Calculated properties

substitutional N on an O site near the amorphous SiO<sub>2</sub>/amorphous InGaZnO<sub>4</sub> interface, site in the amorphous InGaZnO<sub>4</sub> film, 0.8 Å off interface 1, bonds to 1 gallium, 1 indium and 1 silicon by HISS (remark: one site in one model; a metastable level in HSE06; the glass itself may hold the carrier; the same calculation in HSE06 missed its lab check) => transition level above valence band of amorphous InGaZnO4 (0/-1) 2.79 eV